formula; symmetry; theory; result
ZrTe3; P2_1/m; r2SCAN+rVV10; E_exf per unit area 23.5 meV Å⁻²
ordered Zr0.5Ti0.5Te2; P2/m; r2SCAN+rVV10; "E_exf per unit area 21.9 meV Å⁻²; non-dispersion part of the exfoliation energy 5.9 meV Å⁻²"
Ca2FeO3Br; P4/nmm; r2SCAN+U+rVV10; E_exf per unit area 18.1 meV Å⁻²
AcCBr; C2/m; r2SCAN+rVV10; E_exf per unit area 12.3 meV Å⁻²